Calculated properties

TASK run on nitrogen substituting for oxygen together with added hydrogen near the amorphous SiO2/amorphous InGaZnO4 interface, distance from interface 1 into the amorphous InGaZnO4: 6.5 Å (remark: one site in one model; the passivant doesn't stay bonded at the defect; includes a wider rearrangement of the stack; an unsure charge correction; the same calculation in HSE06 missed its lab check) finished: transition level above valence band of amorphous InGaZnO4 (+6/+5) = 1.25 eV, transition level above valence band of amorphous InGaZnO4 (+5/0) = 1.17 eV